DFT results

formula; symmetry; case; functional; remark; surface energy per unit area [J/m²]
BiNi2SbO6; P-1; (1-12) surface; r2SCAN+U+rVV10; -; 1.2
(011) intermetallic YPdAg surface; Cmcm; -; r2SCAN meta-GGA; -; 1.1
(111) intermetallic Y15MoAu16 surface; Fm-3m; -; r2SCAN meta-GGA; -; 1.1
(111) intermetallic BaPd3Au2 surface; Cmmm; -; r2SCAN meta-GGA; -; 1.2
zirconium tin oxide ZrSnO3; R-3; (0001) slab; r2SCAN+rVV10; -; 0.1
(105) intermetallic Rh5HgGa4 surface; P4/mmm; -; r2SCAN meta-GGA; -; 1.5
(101) CHf6N2 surface; P-31m; -; r2SCAN meta-GGA; -; 2.1
(011) zinc silicate-III surface; Pnma; -; r2SCAN meta-GGA; -; 0.9
Cs12Ir3VF28; Immm; (110) surface; r2SCAN meta-GGA; perhaps lowered by a distortion; 0.3
(110) As16Cd4In7NiSn4 surface; I-4; -; r2SCAN+rVV10; -; 0.9
calcium hexaaluminate (CaAl12O19); P63/mmc; (10-13) slab; r2SCAN meta-GGA; may be polar; 2.4
(10-11) Ba8La15O32Sb surface; R-3m; -; r2SCAN meta-GGA; -; 0.7
(110) intermetallic Fe3Co4 surface; I4/mmm; -; r2SCAN meta-GGA; -; 2.7
Ni5InAl2; Cmmm; (221) surface, no spin; r2SCAN meta-GGA; -; 1.6
(011) Al8Cd8Sb8SeTe7 surface; P1; -; r2SCAN meta-GGA; -; 0.6
(01-12) intermetallic RuRh4 surface; R-3m; -; r2SCAN meta-GGA; -; 2.6
ZrNb2Tc; Immm; (114) surface; r2SCAN meta-GGA; -; 2.5
strontium magnesium zinc telluride SrMg3Zn12Te16; I-4m2; (114) slab; r2SCAN meta-GGA; -; 0.3
(001) intermetallic YNiAg surface; Cmcm; nonmagnetic calculation; r2SCAN meta-GGA; -; 1.3
Er2CuGa; P4/mmm; (110) surface; r2SCAN meta-GGA; -; 1.2
Sr3PbCl8; I4/mmm; (111) surface; r2SCAN meta-GGA; -; 0.3
K2AgVSe4; Fddd; (012) surface; r2SCAN+rVV10; -; 0.3
(100) antiperovskite AlCSc3 surface; Pm-3m; -; r2SCAN meta-GGA; -; 1.6
lithium niobium oxide Li5Nb6O18; P1; (2-10) slab; r2SCAN meta-GGA; -; 0.8